DFT results

gaseous Ta(O)H(OiPr)2, name: hydridodiisopropoxooxotantalum by ωB97X-D3(BJ) → θ_max(O–Ta–O) 113 °
gaseous Ta(NtBu)(OH)3⁻, doublet, anion of: (tert-butylimido)trihydroxotantalum by ωB97X-D3(BJ) (remark: the ion is at best metastable) → θ_max(O–Ta–O) 128 °